Formula; Theory; Remark; Activation barrier from the adsorbed reactant [eV]
cleavage of hydrogen from surface-bound SiHI3, with SiI3 and H both staying adsorbed, on NiSi2(111) terminated by silicon; RPBE//rev-vdW-DF2; the reactant is unbound in this method, so this means little; 0.34
Al(N(CH3)2)I dissociation to Al(N(CH3)2) + I on γ-TiAl(110) (Al-terminated, all species adsorbed); r²SCAN+rVV10//rev-vdW-DF2; "the same calculation in rev-vdW-DF2 missed its lab check; the saddle has no imaginary mode on a rigid slab; the slab's lower magnetic state isn't used; the top lies below the separated reactants or products"; 0.80
dissociation of adsorbed cyclo[CCCH2CH2CHCHCHCH2] into cyclo[CCCH2CH2CCHCHCH2]* and H* on Rh(211); r²SCAN+rVV10//rev-vdW-DF2; "the same calculation in rev-vdW-DF2 missed its lab check; the slab's lower magnetic state isn't used"; 0.84
I atom transfer from adsorbed MoO2I2 to the Si-terminated (112) surface of tetragonal MoSi2, leaving MoO2I*; optB88-vdW//rev-vdW-DF2; "the same calculation in rev-vdW-DF2 missed its lab check; the surface itself rearranges; the barrier may be too low, as DFT didn't follow the whole path"; 0.10